DFT results

Q: What does r2SCAN on r2SCAN+rVV10 geometries give for a surface Hf atom (bonded to 6 O, and to N of the adsorbate; 1.4 Å below the adsorbate-free surface's top heavy atom) beside intact adsorbed Sn(NMe2)4 on amorphous HfO2 surface with OH at an areal density of 6.7 nm⁻² (coverage = 0.84/nm2) (remark: one small patch, and a learned potential made the glass; at best metastable, as a reacted form is lower; a bond of the surface opens)?
A: The ground-state QTAIM charge of Hf is 2.65 e and the q_Bader(Hf) with the core hole (hole charge included) is 2.77 e.